Computed values

We ran ωB97M-V/SMD//B3LYP-D4 on the wet-etch step in which aqueous HF breaks the Ge-O bond of Ge(GeH<sub>3</sub>)<sub>3</sub>-OH (a cluster representing germanium) (3 further explicit waters, etchant at 1 mol/L, direct path with no adduct) (remark: this method missed its lab check) and found that its Gibbs energy change ΔG for forming the prereaction complex from the separated reactants at 25 °C is 13.4 kJ mol⁻¹, its Gibbs free energy of the transition state (Ge–F formation, Ge–O cleavage, 4 H transfers) relative to the separated reactants at 25 °C is 74.5 kJ mol⁻¹ and its Gibbs energy ΔG of the post-reactive complex relative to the reactants at infinite separation (25 °C) is 5.9 kJ mol⁻¹.

We ran r2SCAN on the O<sub>i</sub> defect in beta-silicon nitride (charge +1, C1 symmetry, atom: the defect's O, with 1 N and 1 Si as neighbours) and found that its ω<sub>E</sub> (stiffest axis, all other atoms clamped) is 1036 1/cm, its ν̃_E (intermediate-stiffness axis, all other atoms fixed) is 475 1/cm and its Einstein wavenumber along the softest principal axis (all other atoms fixed) is 318 1/cm.